1. V2Pt2SSe7 (space group Pm), iodine atom occupying a selenium lattice site (site 2 of 7), substituted fraction x = 1/14: r2SCAN+D3(BJ) a 5.990 Å, b-axis length 3.594 Å, c lattice constant 12.12 Å, avg. dopant–NN distance (3 neighbors) 2.831 Å, per-atom volume change ΔV/V0 3.663 %
2. WMoSTe3 (space group Pm): r2SCAN+D3(BJ) a 6.274 Å, b-axis length 3.366 Å, c lattice constant 13.79 Å
3. MoRh3Al2 (space group P4/mmm): r²SCAN a 2.868 Å, c lattice constant 9.938 Å, mass per unit volume 9.318 g/cm3, average nearest-neighbor distance 2.585 Å, shortest interatomic distance 2.549 Å
4. Th3Pt4 (space group R-3), iridium atom occupying a platinum lattice site (site 3 of 3), x_Ir = 12.5%: r²SCAN a 13.77 Å, c lattice constant 5.784 Å, avg. dopant–NN distance (10 neighbors) 3.070 Å, per-atom volume change ΔV/V0 -0.565 %